Simulation summary

Crystal; Symmetry; Case; Method; Computed band gap [eV]
GaCoMn; I4mm; (100) facet, 5.9 Å slab; HSE12; 0.00
CsO; Cmce; (110) facet, 10.6 Å slab; HSE12s; 2.13
Mg2SrO3; Immm; (100) facet, 6.7 Å slab; HISS+SOC; 4.18
RhLaSb2; P4/nmm; (101) facet, 12.0 Å slab; r2SCAN+D3(BJ); 0.00
Ga2Ag2SSe3; C2; (100) facet, 5.4 Å slab; HSE06; 2.51
SnLu2Te; I-42d; -; OFR2; 0.36
Mn3Nb2Ta; P4/mmm; -; HSE06; 0.00
CsOsNO3; Pnma; -; HSE06; 4.50